Task: estimate the r2SCAN+rVV10 result for a sheet of As1 B1 (P63/mmc) (1 layer).
Answer: cleaving energy 0.29 J/m2

Task: estimate the DFT-LDA result for a sheet of B1 P1 (P63/mmc) (2 layers).
Answer: cleaving energy 0.18 J/m2

Task: estimate the PBE+D3 result for a sheet of alpha-SnO (P4/nmm) (2 layers).
Answer: cleaving energy 0.42 J/m2

Q: What does r2SCAN+D3(BJ) give for a sheet of β-GaSe (P63/mmc) (1 layer)?
A: The cleaving energy is 0.26 J/m2.